DFT results

Calculations on the reaction dmbd* → CH3C(CH)C(CH2)CH3* + H* on Ru/Si-terminated CsCl-type RuSi(110) (dmbd: 2,3-dimethylbutadiene) with RPBE//rev-vdW-DF2 (remark: not checked against measurements) yield a reaction energy (each species adsorbed separately) of 0.47 eV.

Calculations on an O atom (bonded to 3 Ga; 3.99 Å from the defect) at an O vacancy holding one H (charge -1; as H on metal; the missing O was bonded to 1 In, 2 Ga and 1 Zn; nearest metals Ga at 1.9 Å, Ga at 2.2 Å, In at 2.3 Å, Ga at 2.9 Å and Zn at 3.0 Å) in low-density amorphous InGaZnO4 (4.75 g/cm³) with r2SCAN (remark: such values missed their lab check; a learned potential made the glass; metals trap two of the electrons, and in HSE06 such forms are almost never as stable as charge +1) yield a quadrupole coupling C_Q of ¹⁷O of 5.13 MHz and a field-gradient asymmetry η of 0.41.

With rev-vdW-DF2 with spin-orbit coupling, we obtain for 4-layer MoS2 with AbA BcB AbA BaB stacking (atomic planes listed from the bottom, A/B/C for anions and a/b/c for cations) (remark: not checked against measurements) a mean electrostatic potential at layer 2's atoms minus layer 1's (from the bottom) of -51.2 mV, a mean electrostatic potential at layer 3's atoms minus layer 2's (from the bottom) of 59.9 mV and a mean electrostatic potential at layer 4's atoms minus layer 3's (from the bottom) of -8.9 mV.

Calculations on Zr on Cd's site in zinc-blende CdS in F-43m with HSE06 yield a zero phonon line (hole capture at charge +1) of 1.92 eV, a relaxation energy (hole capture at charge +1) of 0.42 eV, a mean phonon energy (hole capture at charge +1) of 34 meV, a lower bound on the Huang Rhys factor (hole capture at charge +1) of 12.5, a classical barrier to nonradiative capture (hole capture at charge +1) of 1.32 eV and an emission peak if radiative (hole capture at charge +1) of 1.50 eV.

Calculations on In- and Nb-codoped o-ZrO2 (Pca2₁), In at 12.5% and Nb at 12.5% of the cation sublattice (zero stress, single Zr24In4Nb4O64 SQS, homogeneous polarization switching via Pbcm, O ions crossing the cation planes) with HSE06 on r2SCAN+rVV10 geometries (remark: not checked against measurements) yield a switching barrier of 149.0 meV per formula unit.

When Si3N4 (P63/m) is measured, the thermal conductivity is 30 W/(m K) (ceramic, hot-pressed, average of commercial grades). With r2SCAN + Boltzmann transport (3- and 4-phonon and isotope scattering), we obtain for β-Si3N4 in P63/m (averaged over directions) (remark: this method missed its lab check; this method makes the pure crystal's conductivity far too high) a lattice thermal conductivity at 200 K of 389 W/(m K), a lattice thermal conductivity at 300 K of 205 W/(m K), a lattice thermal conductivity at 400 K of 135 W/(m K) and a lattice thermal conductivity at 600 K of 79.8 W/(m K).

Calculations on [Bi(NO3)(H2O)7]²⁺(aq) (square antiprismatic, singlet, ligand bound by 1 O; ligand, in any protonation state: nitrate) with ωB97M-V/SMD//B3LYP-D4 with 12 explicit outer waters (remark: a species often fell apart among outer waters) yield a total intrinsic atomic orbital charge on the outer waters of 0.56 e.

Calculations on orthorhombic lutetium monosilicide (LuSi) in Cmcm (Si-rich by 0.2 at.%) with RPBE + transition-state theory with r2SCAN vibrations (remark: the same calculation in r2SCAN missed its lab check on diffusion in compounds; a lower path may exist) yield a Arrhenius activation energy at 300 °C of the net-transport (not tracer) diffusivity of whole formula units (along c) of 2.79 eV, a log10 of the net-transport (not tracer) diffusivity of whole formula units in cm²/s at 100 °C (along c) of -40.3, a log10 of the net-transport (not tracer) diffusivity of whole formula units in cm²/s at 300 °C (along c) of -27.3 and a log10 of the net-transport (not tracer) diffusivity of whole formula units in cm²/s at 400 °C (along c) of -23.6.

Calculations on Ru(Me-amd)2(CO)2 adsorbed on Al-terminated RuAl(100) (Me-amd: N,N'-dimethylacetamidinate) with rev-vdW-DF2 (remark: this method missed its lab check on binding energies) yield a harmonic free energy of adsorption at 10 Pa (200 °C) of -0.42 eV, a harmonic free energy of adsorption at 10 Pa (300 °C) of -0.05 eV and a harmonic free energy of adsorption at 10 Pa (400 °C) of 0.32 eV.

With PBE0-D3(BJ), we obtain for the gas-phase reaction TaMeF4 → TaF4 + Me a bond dissociation enthalpy at 298 K of 284.9 kJ/mol and a reaction entropy at 298 K and 1 bar of 153 J/(mol K).

Calculations on the gas-phase reaction Hf(CH3)2Cp2 + SiH3NHSiH3 → Hf(N(SiH3)2)(CH3)2Cp + CpH (second reactant: a molecular model of an imide bridge; surface modeled: silicon nitride) with ωB97M-V//ωB97X-D3(BJ) (remark: not checked against measurements) yield a reaction enthalpy at 298 K of 66.0 kJ/mol, a Gibbs energy of reaction at 100 °C and 1 bar of 58.1 kJ/mol, a Gibbs energy of reaction at 200 °C and 1 bar of 56.6 kJ/mol, a Gibbs energy of reaction at 300 °C and 1 bar of 55.1 kJ/mol and a Gibbs energy of reaction at 400 °C and 1 bar of 53.8 kJ/mol.

With r2SCAN-D4//ωB97X-D3(BJ), we obtain for the removal of one fluorine atom from an isolated SiF3(NiPr2) molecule to leave SiF2(NiPr2) (remark: not checked against measurements) a bond dissociation energy at 0 K of 6.83 eV.

With optB88-vdW//rev-vdW-DF2, we obtain for AlH2* → AlH* + H* on Mo(110) (remark: the same calculation in rev-vdW-DF2 missed its lab check; no saddle, as the path falls straight to the products; the top lies below the separated reactants or products) an energy of the proposed path's top above the adsorbed reactant of -0.01 eV.

With CCSD(T)//ωB97X-D3(BJ), we obtain for the gas-phase ligand-exchange reaction AlF3 + SiH2Cl2 → AlClF2 + SiH2ClF (remark: not checked against measurements) a reaction enthalpy at 298 K of -21.2 kJ/mol.

Calculations on an O vacancy with 2 La occupying the place of 2 neighboring Hf in the interfacial region of amorphous HfO2 on amorphous InGaZn4O7 (distance from interface 1 into the amorphous HfO2: 0.2 Å) with HSE06 (remark: one site in one model; the defect moves or rebonds away from this site; a lower structure may be missing; a hybrid's energy for a metal is a doubtful reference; not checked against measurements) yield a passivation reaction energy (negative if exothermic) exchanging atoms with double hcp La and hcp Hf (Fermi level at mid-gap of amorphous InGaZn4O7) of 4.97 eV.

With HSE06-D3(BJ)//r2SCAN+rVV10, we obtain for the etch step (*Si)2(*SiBr)SiBr → the surface without it + SiBr2(g) (SiBr2 leaving, with its neighbour's Br) on Si(100)-(2×1), with one Br on each dimer atom (1.18 nm² cell) (remark: not checked against measurements) a reaction energy (to the separated products, at the best site found) of 5.90 eV.

Calculations on a Ga atom (bonded to 4 O; 3.77 Å from the defect) at an O vacancy (charge +2; the missing O was bonded to 2 In, 1 Ga and 1 Zn; nearest metals In at 2.3 Å, In at 2.3 Å, Zn at 2.5 Å, Ga at 2.9 Å and In at 3.3 Å) in In-Ga-Zn oxide (amorphous, 5:1:3 metal atomic ratio) with HSE06 on r2SCAN geometries (remark: such values missed their lab check; a learned potential made the glass; the structure isn't a minimum in HSE06; includes a lasting rearrangement of the glass; the sign means little, as η is near 1) yield a quadrupole coupling C_Q of ⁷¹Ga of -18.7 MHz.

With RPBE + Boltzmann transport, we obtain for hcp calcium metal in P6_3/mmc a phonon-limited resistivity at 295 K (along a) of 8.50 μΩ cm, a phonon-limited resistivity at 295 K (along c) of 6.56 μΩ cm and a phonon-limited resistivity at 295 K (averaged over directions) of 7.74 μΩ cm.

With ωB97M-V/SMD//B3LYP-D4 with no outer waters, we obtain for [WO2(C3H2O4)(OH)(H2O)]⁻ in aqueous solution (distorted octahedral, singlet, ligand bound by 2 carboxyl O; ligand, in any protonation state: malonate) an intrinsic atomic orbital charge on W of 2.05 e, an intrinsic atomic orbital charge on the malonate ligand of -1.33 e, a mean intrinsic atomic orbital charge per oxo ligand of -0.72 e, an intrinsic atomic orbital charge on the water ligand of 0.13 e, an intrinsic atomic orbital charge on the hydroxide ligand of -0.41 e and an intrinsic atomic orbital charge on the most positive H of 0.435 e.

Calculations on the reaction Ir(CH2CHCH2)2* + H* → Ir(CH2CHCH2)* + CH3CHCH2* on Ir(211) with rev-vdW-DF2 (remark: this method puts whole depositions too far uphill) yield a reaction energy (each species adsorbed separately) of 0.11 eV.

With transition-state theory on HSE06-D3(BJ)//r2SCAN+rVV10, we obtain for the reaction Ru(dmbd)(CO)2* + H2 → RuH(CO)2(dmbd·H)* (and then RuC8H12O2 leaves to the gas) on a-HfO2 surface terminated by OH (6.7 nm⁻²), with Ru(dmbd)(CO)2 chemisorbed through loss of CO from Ru(dmbd)(CO)3 (at a gas pressure of 10 Pa, in a 1.19 nm² simulation cell) (remark: not checked against measurements; one patch of a glass that a learned potential made; the precursor's own reaction is doubtful; the saddle may be that of another motion) a log10 of the rate constant of the reaction from the adsorbed state in s⁻¹ (250 °C) of 4.7.

Calculations on an ordered monolayer of the carboxylic acid C5H10O2 (R-COOH → RCOO* + H*, R = butyl, H* on a surface anion) on bare (001) surface of the monoclinic polymorph of WO3 (molecules packed at 3.69 per nm², 2 to a cell) with rev-vdW-DF2 (remark: this kind of calculation missed its lab check; protons moved, so the layer isn't quite the equation's product) yield a monolayer thickness (from the uncoated surface's top atom to the molecules', not counting H) of 4.4 Å.

Calculations on the reaction Fe(NO)2(g) + e⁻ → Fe(NO)⁺(g) + NO⁻(g) + e⁻ with r2SCAN-D4//ωB97X-D3(BJ) (remark: not checked against measurements) yield a thermochemical threshold energy at 0 K of 9.69 eV.

Calculations on dissociation of adsorbed CH2CHNCH2 into CH2CNCH2* and H* on Si-terminated NiSi2(111) with r2SCAN+rVV10//rev-vdW-DF2 (remark: not checked against measurements) yield a reaction energy (each species adsorbed separately) of 0.57 eV.

Calculations on cubic magnesium monoxide (MgO) in Fm-3m (pure shear stress on the (110) plane in the [001] direction) with r2SCAN yield a strain normal to the plane (at 1.4% shear strain) of 0.0 %, a strain normal to the plane (at 3.5% shear strain) of 0.0 %, a strain normal to the plane (at 7% shear strain) of -0.2 %, a strain normal to the plane (at 10.5% shear strain) of -0.4 %, a strain normal to the plane (at 14% shear strain) of -0.6 % and a strain normal to the plane (at 17.5% shear strain) of -1.0 %.

Calculations on the palladium–xenon neutral-atom pair in isolation (lowest-energy state found, separate α and β spatial orbitals) with scalar-relativistic Hartree-Fock (remark: unlike r2SCAN's) yield a net number of unpaired spins (0.6 Å apart) of 4, a net number of unpaired spins (0.7 Å apart) of 2 and a net number of unpaired spins (0.9 Å apart) of 2.

With CCSD(T)//ωB97X-D3(BJ), we obtain for the gas-phase dissociative electron attachment e⁻ + In(SH) → In + SH⁻ (remark: not checked against measurements) a thermochemical threshold energy at 0 K of 0.94 eV.

With r2SCAN-D4//ωB97X-D3(BJ), we obtain for the gas-phase dissociation SnEtCl3 → SnEtCl2 + Cl (remark: not checked against measurements) a bond dissociation energy at 0 K of 3.65 eV.

With LC-ωPBE-D3(BJ)/SMD//B3LYP-D4, we obtain for aqueous-phase hydrolysis by H2O of the Si–O bond of the SiO_xN_y model cluster Si(NH2)3-OSiH3 (alternative associative route rather than the lowest found, in neat water with 3 additional explicit waters) (remark: this method missed its lab check) a Gibbs energy barrier at 25 °C (largest rise from the reactants or any minimum reached first) of 88.5 kJ/mol.

With rev-vdW-DF2//r2SCAN+rVV10, we obtain for PCl3 on hydroxylated monoclinic ZrO2(-111) with 4.5 bridging OH per nm² (molecularly adsorbed at 0.75 per nm²) (remark: not checked against measurements; at best metastable, as a reacted form is lower in r2SCAN+rVV10) an adsorption energy (negative if bound) of -0.67 eV.

With PBEsol, we obtain for the band of the symmetric C-H stretch of CH3 bonded to N (2 modes per cell) at the reacting site after the step O-H* + SiMe2(NMe2)2 → O-SiMe2(NMe2)* + HNMe2 on α-cristobalite SiO2(101) with a single-silanol density of 4.9 nm⁻² (in-plane cell area of 1.6 nm²) (remark: not checked against measurements; the product may have lower forms; rough, from few k-points) an infrared intensity (per cell, summed over both in-plane directions) of 30 km/mol.

Calculations on a single silicon atom on a suspended graphene membrane with one carbon atom missing with RPBE-D3(0) on r2SCAN+rVV10 geometries (remark: barely checked against measurements) yield a binding energy (at its deepest site, against the free atom, positive if bound) of 7.97 eV.